Calculated properties

Ge on Y's site next to N on O's site in cubic Y2O3 in Ia-3 (charge +3, spin 1/2, on the Y site with 6 O at a mean 2.28 Å, about C1 symmetry, nucleus: Y with 5 O at 2.16 to 2.28 Å, 3.27 Å from the atom with the most spin) was studied in HSE06 (remark: the isotropic part lacks core polarization), where its isotropic ⁸⁹Y hyperfine coupling a equals -0.40 MHz and its axial ⁸⁹Y hyperfine coupling b (A∥ = a + 2b) equals -0.33 MHz.